First-principles data

At the PBEsol level, MoSi2-type Hf2Cu (space group I4/mmm) (-0.8% biaxial strain in the (001) plane) shows a lowest optical phonon at the zone centre (negative if imaginary) of 125.9 cm⁻¹.

At the PET-MAD-S 1.6 (machine-learned potential) level, Sc2GaN3 (space group P3m1) (P3m1 order with 17% unlike pairs) shows a formation energy of -1.47 eV/atom.

According to PBEsol, Te2PbO6 (space group P2_1/c, #14) (remark: doubtful) has a mean distance to the nearest neighbour of 1.956 Å, a lattice constant b of 5.089 Å and a lattice constant c of 11.17 Å.

According to PBEsol, Ta3CN2 (space group Amm2, #38) (ε_[100] = +2.4%, uniaxial) has a longest distance from Ta to its first shell of neighbours of 2.191 Å and a mean transverse strain of -0.472 %.

According to LDA, Y4HfZrSi2O14 (space group Cm, #8) has a formation energy of -3.66 eV/atom.

According to MACE-MPA-0 (machine-learned potential), HfNbO4 (space group P-4m2) (-1.5% uniaxial strain along [100]) has a volume of 11.0 Å³/atom.

At the PBE level, SiSn (space group R-3m, #166) shows a density of states within about 0.2 eV of the Fermi level of 0.233 states/eV per atom and a mean Fermi velocity of 4.513 10⁵ m/s.

According to rev-vdW-DF2, InGaSe2 (space group P3m1, #156) (ε_[11-20] = +1.5%, uniaxial) has a lattice constant a of 3.921 Å, a lattice constant c of 32.69 Å, a density of 5.177 g/cm³, a mean distance to the nearest neighbour of 2.574 Å, a shortest distance from In to its first shell of neighbours of 2.634 Å and a longest distance from In to its first shell of neighbours of 2.799 Å.